First-principles data

* C12H10N2S2Sn (P-1, #2), 119Sn nuclear gamma resonance (NGR) spectrum: r2SCAN+rVV10 δ(Sn) relative to CaSnO3 or SnO2 1.23 mm/s, tin quadrupole splitting Δ 2.55 mm/s, principal component of the electric field gradient at the tin site -28.3 ×10²¹ V/m², asymmetry parameter of the electric field gradient at Sn 0.74
* SnS2 (Fd-3m), 119Sn Mössbauer spectrum: r2SCAN δ(Sn) relative to CaSnO3 or SnO2 1.09 mm/s, tin quadrupole splitting Δ 0.11 mm/s, principal component of the electric field gradient at the tin site -1.36 ×10²¹ V/m², asymmetry parameter of the electric field gradient at Sn 0.00
* Ba6 Ge1 Sn2 (P-62m, #189), 119Sn nuclear gamma resonance (NGR) spectrum: r2SCAN δ(Sn) relative to CaSnO3 or SnO2 1.92 mm/s, tin quadrupole splitting Δ -0.42 mm/s, principal component of the electric field gradient at the tin site 5.01 ×10²¹ V/m², asymmetry parameter of the electric field gradient at Sn 0.00
* La6 Sn1 Te5 (C2/m, #12), 119Sn nuclear gamma resonance (NGR) spectrum: r2SCAN+rVV10 δ(Sn) relative to CaSnO3 or SnO2 1.95 mm/s, tin quadrupole splitting Δ -0.02 mm/s
* Al5 La5 Sn1 (P-6m2, #187), 119Sn nuclear gamma resonance (NGR) spectrum: r2SCAN δ(Sn) relative to CaSnO3 or SnO2 1.94 mm/s, tin quadrupole splitting Δ -0.26 mm/s, principal component of the electric field gradient at the tin site 3.11 ×10²¹ V/m², asymmetry parameter of the electric field gradient at Sn 0.00
* La1 Pd1 Rh1 Sb1 Sn1 (P4/nmm, #129), 119Sn nuclear gamma resonance (NGR) spectrum: r2SCAN δ(Sn) relative to CaSnO3 or SnO2 1.76 mm/s, tin quadrupole splitting Δ 1.17 mm/s, principal component of the electric field gradient at the tin site -14.1 ×10²¹ V/m², asymmetry parameter of the electric field gradient at Sn 0.00
* Cu1 Dy3 S7 Sn1 (P63, #173), 119Sn nuclear gamma resonance (NGR) spectrum: r2SCAN δ(Sn) relative to CaSnO3 or SnO2 1.37 mm/s, tin quadrupole splitting Δ 0.27 mm/s, principal component of the electric field gradient at the tin site -3.28 ×10²¹ V/m², asymmetry parameter of the electric field gradient at Sn 0.00
* Ru2 Sn1 Ta1 (I4/mmm, #139), 119Sn nuclear gamma resonance (NGR) spectrum: r2SCAN δ(Sn) relative to CaSnO3 or SnO2 1.20 mm/s, tin quadrupole splitting Δ -0.14 mm/s, principal component of the electric field gradient at the tin site 1.63 ×10²¹ V/m², asymmetry parameter of the electric field gradient at Sn 0.00
* Ca2 Ni2 Sn1 (Immm, #71), 119Sn nuclear gamma resonance (NGR) spectrum: r2SCAN δ(Sn) relative to CaSnO3 or SnO2 1.71 mm/s, tin quadrupole splitting Δ 0.50 mm/s, principal component of the electric field gradient at the tin site -5.70 ×10²¹ V/m², asymmetry parameter of the electric field gradient at Sn 0.62
* Pd1 Sn1 (P63/mmc, #194), 119Sn nuclear gamma resonance (NGR) spectrum: r2SCAN δ(Sn) relative to CaSnO3 or SnO2 1.96 mm/s, tin quadrupole splitting Δ -0.58 mm/s, principal component of the electric field gradient at the tin site 6.97 ×10²¹ V/m², asymmetry parameter of the electric field gradient at Sn 0.00
* Cu4 Ga3 Sn1 Y2 (P-4m2, #115), 119Sn nuclear gamma resonance (NGR) spectrum: r2SCAN δ(Sn) relative to CaSnO3 or SnO2 1.66 mm/s, tin quadrupole splitting Δ 0.96 mm/s, principal component of the electric field gradient at the tin site -11.6 ×10²¹ V/m², asymmetry parameter of the electric field gradient at Sn 0.00
* BaMg2Au2Sn2 (R-3m), 119Sn Mössbauer spectrum: r2SCAN δ(Sn) relative to CaSnO3 or SnO2 1.92 mm/s, tin quadrupole splitting Δ 0.40 mm/s, principal component of the electric field gradient at the tin site -4.77 ×10²¹ V/m², asymmetry parameter of the electric field gradient at Sn 0.00
* ordered NiSn0.5Ge0.5 (Pbcm, #57), 119Sn nuclear gamma resonance (NGR) spectrum: r2SCAN δ(Sn) relative to CaSnO3 or SnO2 1.86 mm/s, tin quadrupole splitting Δ -0.69 mm/s, principal component of the electric field gradient at the tin site 7.43 ×10²¹ V/m², asymmetry parameter of the electric field gradient at Sn 0.90
* Bi1 Pd8 Sn2 (C2/m, #12), 119Sn nuclear gamma resonance (NGR) spectrum: r2SCAN δ(Sn) relative to CaSnO3 or SnO2 1.57 mm/s, tin quadrupole splitting Δ -0.82 mm/s, principal component of the electric field gradient at the tin site 9.12 ×10²¹ V/m², asymmetry parameter of the electric field gradient at Sn 0.74
* CuIn4SnS8 (R3m), 119Sn Mössbauer spectrum: r2SCAN δ(Sn) relative to CaSnO3 or SnO2 2.58 mm/s, tin quadrupole splitting Δ 0.05 mm/s, principal component of the electric field gradient at the tin site -0.59 ×10²¹ V/m², asymmetry parameter of the electric field gradient at Sn 0.00
* simple hexagonal tin, 119Sn nuclear gamma resonance (NGR) spectrum: r2SCAN δ(Sn) relative to CaSnO3 or SnO2 2.56 mm/s, tin quadrupole splitting Δ 0.68 mm/s, principal component of the electric field gradient at the tin site -8.26 ×10²¹ V/m², asymmetry parameter of the electric field gradient at Sn 0.00
* Na3 Se6 Sn2 Ta1 (C2/m, #12), 119Sn nuclear gamma resonance (NGR) spectrum: r2SCAN+rVV10 δ(Sn) relative to CaSnO3 or SnO2 3.55 mm/s, tin quadrupole splitting Δ -0.11 mm/s, principal component of the electric field gradient at the tin site 1.27 ×10²¹ V/m², asymmetry parameter of the electric field gradient at Sn 0.30
* Ba8 P1 Sn2 (C2/m, #12), 119Sn nuclear gamma resonance (NGR) spectrum: r2SCAN δ(Sn) relative to CaSnO3 or SnO2 1.93 mm/s, tin quadrupole splitting Δ -0.79 mm/s, principal component of the electric field gradient at the tin site 8.83 ×10²¹ V/m², asymmetry parameter of the electric field gradient at Sn 0.68
* ScMgSn2 (P4/mmm), 119Sn Mössbauer spectrum: r2SCAN δ(Sn) relative to CaSnO3 or SnO2 2.20 mm/s, tin quadrupole splitting Δ 1.45 mm/s, principal component of the electric field gradient at the tin site -16.0 ×10²¹ V/m², asymmetry parameter of the electric field gradient at Sn 0.78
* Au5 Pd6 Sn1 (Immm, #71), 119Sn nuclear gamma resonance (NGR) spectrum: r2SCAN δ(Sn) relative to CaSnO3 or SnO2 1.60 mm/s, tin quadrupole splitting Δ 0.55 mm/s, principal component of the electric field gradient at the tin site -6.53 ×10²¹ V/m², asymmetry parameter of the electric field gradient at Sn 0.37
* Hf1 O7 Si2 Sn1 (C2, #5), 119Sn nuclear gamma resonance (NGR) spectrum: r2SCAN δ(Sn) relative to CaSnO3 or SnO2 4.27 mm/s, tin quadrupole splitting Δ -1.29 mm/s, principal component of the electric field gradient at the tin site 14.9 ×10²¹ V/m², asymmetry parameter of the electric field gradient at Sn 0.53
* SrPdPtSn2 (I-4m2), 119Sn Mössbauer spectrum: r2SCAN δ(Sn) relative to CaSnO3 or SnO2 1.82 mm/s, tin quadrupole splitting Δ -0.78 mm/s, principal component of the electric field gradient at the tin site 9.23 ×10²¹ V/m², asymmetry parameter of the electric field gradient at Sn 0.32
* BaAgAu2Sn (I-4m2), 119Sn Mössbauer spectrum: r2SCAN δ(Sn) relative to CaSnO3 or SnO2 2.12 mm/s, tin quadrupole splitting Δ 0.80 mm/s, principal component of the electric field gradient at the tin site -9.70 ×10²¹ V/m², asymmetry parameter of the electric field gradient at Sn 0.00
* Cs1 F8 In1 Sn2 (P-1, #2), 119Sn nuclear gamma resonance (NGR) spectrum: r2SCAN δ(Sn) relative to CaSnO3 or SnO2 3.42 mm/s, tin quadrupole splitting Δ 2.00 mm/s, principal component of the electric field gradient at the tin site -23.9 ×10²¹ V/m², asymmetry parameter of the electric field gradient at Sn 0.21